We ran r2SCAN on WCuSi (C2/m) and found that its density is 11.57 g/cm³, its energy above competing phases is 38 meV/atom, its cohesive energy is 5.63 eV/atom and its states at Fermi level is 0.24 per eV per atom.
We ran r2SCAN on tetragonal Al5N4 (I-4) and found that its net moment is 0.0 μB per atom.
When monoclinic KNbAs2 (C2/c) is calculated with r2SCAN, the volume is 33 Å³ per atom.
When Na2CuCoF7 (C2/c) is calculated with r²SCAN+U, the volume is 12 Å³ per atom.
When trigonal KSbTeO6 (P312) is calculated with r²SCAN+rVV10, the density is 4.58 g/cm³ and the cohesive energy is 4.14 eV/atom.
In experiments on RuSi (phase not stated), the formation enthalpy is -0.347 eV/atom (298 K). We ran r2SCAN on CsCl-type RuSi (Pm-3m) and found that its energy of formation is -0.7 eV per atom.
When monoclinic LiSiBO4 (Pc) is calculated with evGW0, the computed band gap is 10.4 eV.
When Ba3GaTiN4 (P-1) is calculated with r2SCAN, the volume is 20 Å³ per atom.
In experiments on SrC2 (I4/mmm), the formation enthalpy is -18 kcal/mol (298 K). When SrC2 (P2/c) is calculated with r2SCAN, the energy of formation is -0.1 eV per atom.
In the lab, AlPO4 (phase not stated) shows an optical gap of 8.1 eV. We ran HSE06 on cubic AlPO4 (P-43n) and found that its computed band gap is 7.5 eV.
When tetragonal Sr2Pb2HoCu3O8 (P4/mmm) is calculated with r2SCAN (remark: 4f levels left out), the computed band gap is 0.5 eV.
When triclinic SrSc2SiO6 (P-1) is calculated with r2SCAN, the volume is 13 Å³ per atom.
We ran r2SCAN on BaAl2Ge (Pnma) and found that its volume is 25 Å³ per atom.
We ran r²SCAN+rVV10 on cubic Sc2GeSe4 (Fd-3m) and found that its volume is 25 Å³ per atom.
We ran r2SCAN on trigonal Al2IrO6 (P-31c) and found that its density is 6.72 g/cm³, its energy above competing phases is 123 meV/atom and its cohesive energy is 5.53 eV/atom.
When CuAu3Te4 (C2/m) is calculated with HSE06, the computed band gap is 0.0 eV.